Computed values

Compound & Symmetry & Case & Theory & Remark & Result \\
\hline
BN & F-43m & vacancy on N's site, charge +1, no free-carrier scattering, 1e20 defects/cm³ & r2SCAN + T-matrix and Boltzmann transport & this method missed its lab check on dopants that give free carriers; the defect's scattering is probably a little low; a lower structure may have been missed; this charge state may not be the stable one & mean phonon-defect scattering rate (3 THz) 0.21 ns⁻¹; mean phonon-defect scattering rate (4 THz) 0.71 ns⁻¹; mean phonon-defect scattering rate (6 THz) 4.5 ns⁻¹; mean phonon-defect scattering rate (8 THz) 22 ns⁻¹; mean phonon-defect scattering rate (12 THz) 240 ns⁻¹; mean phonon-defect scattering rate (16 THz) 130 ns⁻¹ \\
amorphous Al2O3 surface with an OH density of 7.2 nm⁻² & - & reaction O-H* + HfCp2Me2 → O-Hf(C5H5)2Me* + CH4 (HfCp2Me2 = bis(cyclopentadienyl)dimethylhafnium), at a gas pressure of 10 Pa, in a 1.11 nm² simulation cell & transition-state theory on HSE06-D3(BJ)//r2SCAN+rVV10 & r2SCAN+rVV10 missed its lab check on sticking probabilities; includes a surface proton's move; one patch of a glass that a learned potential made; the slab has a lower form & Arrhenius activation energy of the reaction from the adsorbed state (250 °C) 0.22 eV; log10 of the rate constant of the reaction from the adsorbed state in s⁻¹ (250 °C) 10.9 \\
dissociation of adsorbed SiH2I2 into adsorbed SiH2I and I on Mo(321) & - & - & harmonic transition-state theory on optB88-vdW//rev-vdW-DF2 & the same calculation in rev-vdW-DF2 missed its lab check on barriers; it probably has a faster way to split; no saddle, as the path falls straight to the products; a reactant or product has no intact minimum; further bonds break past the saddle & log10 of the backward rate constant in s⁻¹ (300 °C, per site at unit coverages) 11.8 \\
Si dangling bond with three C back bonds near the interface of SiO2 on 4H-SiC{0001} polar faces & - & 0.8 Å into the 4H-SiC from interface 1, the Si face, (0001), of 4H-SiC against SiO2, total charge +1, reaction: Si-H + H on an anion → bare Si + H2 & r²SCAN & one path at one site in one model; the H2 is bound to the site; only H's modes are counted; the same calculation in HSE06 missed its lab check & zero-point correction to the forward barrier (with hydrogen) -0.178 eV; zero-point correction to the forward barrier (with deuterium) -0.126 eV; zero-point correction to the reverse barrier (with hydrogen) -0.065 eV; zero-point correction to the reverse barrier (with deuterium) -0.046 eV; zero-point correction to the reaction energy (with hydrogen) -0.113 eV; zero-point correction to the reaction energy (with deuterium) -0.080 eV \\
diamond cubic Si & Fd-3m & interstitial Ta, charge +2, spin 3/2, about Td symmetry, nucleus: Si with 4 Si at 2.35 to 2.36 Å, 5.96 Å from the atom with the most spin, mean of 12 alike & DD-PBE0 on HSE06 geometries & sensitive to the k-mesh; the isotropic part lacks core polarization & isotropic ²⁹Si hyperfine coupling a -2.37 MHz; axial ²⁹Si hyperfine coupling b (A∥ = a + 2b) -0.39 MHz \\
the gas-phase dissociation ZrCl2(NH2)2 → ZrCl2(NH2) + NH2 & - & - & ωB97M-V//ωB97X-D3(BJ) & not checked against measurements & bond dissociation energy at 0 K 4.22 eV \\
Na adatom on free-standing monolayer 2H-WS2 & - & - & rev-vdW-DF2 & depends on the cell's size; not checked against measurements & formation energy when neutral (from bcc Na) 0.06 eV \\
the aqueous oxidation of the Ge-H bond of Ge(GeH3)2(SiH3)-H (a cluster model of SiGe) by H2O2 & - & 3 further explicit waters, etchant at 1 mol/L, one-step oxidation & r2SCAN-D4/SMD//B3LYP-D4 & this method missed its lab check; B3LYP-D4 and ωB97M-V disagree, so the saddle may be misplaced; ωB97M-V's barriers for Ge and SiGe are far above those from measured etch rates & Gibbs energy barrier at 25 °C (largest rise from the reactants or any minimum reached first) 82.9 kJ/mol; log10 of the Eyring rate per bond in s⁻¹ (25 °C, 1 mol/L of etchant) -1.7 \\
InGaZnO4 (amorphous, quench rate = 270 K/ps) & - & O atom (bonded to 2 In and 1 Ga; 2.98 Å from the defect) at interstitial H (charge -1; as H on metal; nearest metals Zn at 1.6 Å, In at 1.8 Å, Zn at 3.0 Å, Ga at 3.2 Å and In at 3.3 Å) & r²SCAN & such values missed their lab check; a learned potential made the glass; usually not the lowest form at this charge; includes a lasting rearrangement of the glass & quadrupole coupling C_Q of ¹⁷O 4.80 MHz; field-gradient asymmetry η 0.40 \\
the gas-phase dissociative ionization e⁻ + CF3CH2CF3 → CF3CHCF3⁺ (rearranged) + H + 2 e⁻ & - & parent molecule: 1,1,1,3,3,3-hexafluoropropane & B2GP-PLYP-D3(BJ)//ωB97X-D3(BJ) & this method's mean absolute error is over its lab check's limit & thermochemical threshold energy at 0 K 13.78 eV \\
CsCl-type NiAl(110) with one C adatom per surface cell & - & surface cell area 93 Å² & r2SCAN + Boltzmann transport & this method missed its lab check on pure metals & diffuseness 1 - p of electron scattering (share of drift momentum lost, 0 if specular) 0.621; added resistivity times thickness per surface of a thick film (averaged over current directions) 8.59 μΩ cm nm; added resistivity times thickness per surface of a thick film (current along [001]) 4.35 μΩ cm nm; added resistivity times thickness per surface of a thick film (current along [1-10]) 12.88 μΩ cm nm; diffuse-scattering cross-section per defect 38.6 Å²; rise in resistivity times thickness over the clean surface's, scaled to one defect per nm² 5.35 μΩ cm nm \\
OH on clean Ni(111) & - & undissociated, 1.20 molecules/nm² & vdW-DF2 & - & shortest bond from adsorbate O to surface Ni 2.02 Å \\
clean C54-TiSi2(001) & - & C atom (in C8H21N2Si; bonded to N and 3 C; one of 2 alike) of reacted SiH2(NHtBu)2 (split into C8H21N2Si (on Si and Ti) and H (on Si)), areal coverage of 0.64 per square nanometer & r2SCAN+rVV10 & the thin slab distorts; the surface is metastable, as it has a lower form; other products may be lower & bond length C-N 1.52 Å; shortest bond length C-C 1.52 Å; longest bond length C-C 1.53 Å; height above the adsorbate-free surface's top heavy atom 3.5 Å \\
heavily doped InGaZnO4 (R3m) in which 3.1×10²¹ tungsten atoms per cm³ replace 25% of the gallium atoms & - & crystalline, Ga and Zn in distinct layers, ordered neutral dopants, lattice constants fixed at pristine r2SCAN values, dopant site symmetry m, SOC neglected & TASK on r2SCAN geometries & the same calculation in HSE06 missed its lab check; another form is close in energy, and other methods may prefer it; dopant states pin the Fermi level, so the carrier count is an estimate & calculated change in the band gap on doping (between the host-like band edges) -0.154 eV \\
the gas-phase reaction Ge(iBu)Cl3 → GeHCl3 + Me2C=CH2 & - & - & r2SCAN-D4//PBE0-D3(BJ) & not checked against measurements & activation enthalpy at 298 K (one step) 278.1 kJ/mol \\
the reaction Ru(chd)* → Ru(cyclo[CH2CHCHCHCHCH])* + H* on Ru(10-15) & - & chd: 1,3-cyclohexadiene & optB88-vdW//rev-vdW-DF2 & this method puts whole depositions too far uphill & reaction energy (each species adsorbed separately) -0.43 eV \\